Simulation summary

crystal & symmetry & system & theory & remark & result \\
\hline
amorphous phase of In-Ga-Zn-O with 4:1:1 cation stoichiometry & - & O atom (bonded to 2 In and 1 Ga at 1.83 to 2.19 Å), defect-free, melt-quenched sample 7 & LAK on r2SCAN geometries & such values missed their lab check; a learned potential made the glass & C_Q (e²qQ/h) of ¹⁷O 3.31 MHz \\
rhombohedral BaTiO3 & R3m & Nb on Ba's site & r2SCAN & - & Bader charge of the Nb atom in charge state +3 2.77 e; Bader charge of the Nb atom in charge state +2 2.38 e \\